- H/Si(111) (H-capped everywhere but the reacting site), band of the Si-Si stretch of SiH3 bonded to Si (mixed with the Si-Si stretch of SiH2 bonded to two Si; motion of the slab's own bonds; one mode per cell) at the reacting site after the step Si2H6(g) → Si2H5* + H* (at two neighbouring top atoms (bare Si and bare Si)), 1.2 nm² surface cell: r²SCAN+rVV10 (remark: not checked against measurements; the product may have lower forms; less sure, as it couples to atoms that were held) infrared intensity per cell for polarization perpendicular to the surface 0.6 km/mol
- O3 Y2 [#206], cubic bixbyite, relaxed uniaxial tension in the [100] direction: DFT-PBEsol (remark: the structure may change to another form before the highest stress; past the first instability in r2SCAN) true stress at 22.2% elongation 38.8 GPa, true stress at 22.5% elongation 38.4 GPa, true stress at 22.8% elongation 37.8 GPa, true stress at 23.1% elongation 37.5 GPa, true stress at 23.8% elongation 36.5 GPa
- step in which adsorbed Ru(C₂H₅)F₄ and adsorbed H react to give adsorbed RuF₄ and adsorbed C₂H₆ on Al/Ru-terminated RuAl(110): harmonic transition-state theory on RPBE//rev-vdW-DF2 (remark: only an estimate, as no saddle converged) 200 °C forward rate constant per site at unit coverages, log10(k/s⁻¹) -6.7, 300 °C forward rate constant per site at unit coverages, log10(k/s⁻¹) -3.0, 400 °C forward rate constant per site at unit coverages, log10(k/s⁻¹) -0.4, 300 °C reverse rate constant per site at unit coverages, log10(k/s⁻¹) -5.4
- Zn diffusion along the [11̄00] symmetric tilt boundary with a (112̄2) boundary plane in hcp Ru: RPBE (remark: the same calculation in r2SCAN missed its lab check) E_segr vs the solute in its ground-state site in bulk Ru (<0 = bound) -0.34 eV
- Sb atom occupying an Ti site in amorphous Ti₃₈B₂₅N₃₇, mean value over the sites sampled: DFT-r2SCAN (remark: not checked against measurements; a learned potential made the glass) substitution energy relative to bulk Sb and bulk Ti 5.32 eV
- S-doped Σ5 (310)[001] symmetric tilt grain boundary in bcc W, interstitial solute, 3.15×10¹⁴ atoms/cm²: LAK + Landauer transport (remark: the same calculation in r2SCAN missed its lab check on pure metals' clean boundaries; the solute changed the boundary's structure; the functionals differ widely on the added resistance; may not be converged) solute-induced increase in specific grain boundary resistance 0.1 fΩ m², resistance–area product (RA) 1.39 fΩ m², mean electron reflectivity 51.5 %, Landauer G/A 0.3712 ×10¹⁵ S/m²
- α-cristobalite SiO2(101) with 4.9 single silanols per nm², band of the antisymmetric C-H stretch of CH3 bonded to O (6 modes per cell) at the reacting site after the step O-H* + Si(nPr)(OMe)3 → O-Si(OMe)3* + C3H8, 1.6 nm² cell: rev-vdW-DF2 (remark: not checked against measurements; the product may have lower forms) infrared intensity per cell for polarization perpendicular to the surface 27 km/mol
- unpassivated InAs(110) surface, etch step *AsH + HF(g) → F (on 1 In) + *AsH-H (HF splitting its H-F bond; once the site has reacted with 1 HF), cell area 1.57 nm²: HSE06-D3(BJ)//r²SCAN+rVV10 (remark: not checked against measurements) initial-state adsorption energy E_ad (negative for binding) -1.08 eV